First-principles data

## magnesium rhodium nickel antimonide (Mg2RhNiSb2) [Ibam, no. 72]
DFT-PBEsol results
electronic density of states near the Fermi level (within about 0.4 eV): 0.566 states/eV per atom
G_Hill: 30.86 GPa
Young's modulus E in the Hill approximation: 82.56 GPa
isotropic Poisson ratio (VRH): 0.338
polycrystalline longitudinal sound velocity: 4.322 km/s
vt (polycrystal): 2.140 km/s

## D019 Fe3Ge, Ru atom occupying a Fe lattice site (Ru(Fe)), 1/18 substitution
DFT-HSE06 results
remark: doubtful: the cells may differ in a second way, such as a distortion that only some of them made, so their differences needn't come from the stated change
electronic density of states near the Fermi level (within about 0.4 eV): 0.348 states/eV per atom
spin polarisation near the Fermi level: -25.48 %
net spin magnetisation per cell: 50.06 μB
maximum local spin moment: 3.120 μB